Calculated properties

Within G0W0@r2SCAN, before the exciton, CaGe4O9 (space group P321, No. 150) is found to have a calculated fundamental gap from G0W0 without electron–hole interaction of 6.08 eV.
Within G0W0@r2SCAN, before the exciton, In10S14Sn (space group Pm, No. 6) is found to have a calculated fundamental gap from G0W0 without electron–hole interaction of 1.83 eV.
n = 3 Ruddlesden-Popper Ca4O10Ti3 was studied in G0W0@r2SCAN, before the exciton, where its calculated fundamental gap from G0W0 without electron–hole interaction equals 4.38 eV.